First-principles data

crystal; space group; theory; remark; net moment [μB/atom]
SmRu₂CP; Cmcm, orthorhombic; r²SCAN; 4f moments left out; 0.00
Sr₂AlH₄I₃; Pc, monoclinic; r²SCAN+rVV10; -; 0.00
Nb₃S₄; P6₃/m, hexagonal; GGA-PBE; -; 0.00
Mo₂O₅Cl₂; P1̄, triclinic; r²SCAN+D4; -; 0.00
LiCuTa2S4; R-3m; r²SCAN; -; 0.00
Cs₃InI₄; R3m, rhombohedral; r²SCAN+rVV10; -; 0.00
La₃Rh₄As₄; Pmmm, orthorhombic; r²SCAN; -; 0.00
CaLaPd₆; P4/mmm, tetragonal; BEEF-vdW; -; 0.00
Ir₄ZnB₃; Amm2, orthorhombic; r²SCAN; -; 0.00
Ir2Si; Pnma; r²SCAN; -; 0.00
K₃Ir₄As₄; I4̄3m, cubic; r²SCAN+rVV10; -; 0.00
BaAu₂Ge₂; I4/mmm, tetragonal; GGA-PBE; -; 0.00
Ca(OH)2; P-3m1; r²SCAN+rVV10; -; 0.00
CaY₂Se₄; R3̄m, rhombohedral; HSE06+D3; -; 0.00
PuHfNi₂; Amm2, orthorhombic; r²SCAN; -; 0.00
Ca₄P₆N₁₂S; I4̄3m, cubic; r²SCAN; -; 0.00
Zr₂Os₃Ir; R3̄m, rhombohedral; r²SCAN; -; 0.00
BaRh; Pnma, orthorhombic; r²SCAN; -; 0.00
LaPd₂In; Fm3̄m, cubic; GGA-PBE; -; 0.00
TaSe₂I₂; P1̄, triclinic; HSE06+D3; -; 0.00
Rb₄LiSiO₄; I4̄, tetragonal; GGA-PBE; -; 0.00
Hg₃TeO₆; Ia3̄, cubic; r²SCAN; -; 0.00
Tb₂ThNi₂; C2/m, monoclinic; r²SCAN; 4f moments left out; 0.00
KBaBe3P3; P4/nmm; r²SCAN+rVV10; -; 0.00
PbMgI₄; C2/m, monoclinic; HSE06+D3; -; 0.00
Y₂HfS₅; Pnma, orthorhombic; r²SCAN; -; 0.00
Te; R3̄m, rhombohedral; r²SCAN+rVV10; -; 0.00
LuBe₂B₂C; I4/mmm, tetragonal; r²SCAN; -; 0.00
NbCo₂Ni; Ama2, orthorhombic; r²SCAN; -; 0.00
defect chalcopyrite CdIn₂Se₄; -; r²SCAN+rVV10; -; 0.00
Ba₂CuSi; R3m, rhombohedral; r²SCAN; -; 0.00
Mg₂PtF₂; P3̄m1, trigonal; r²SCAN; -; 0.00